First-principles data

Calculations on Sc7O6N2 in Fm-3m with r2SCAN meta-GGA yield a net spin moment of 0.0 μB per atom.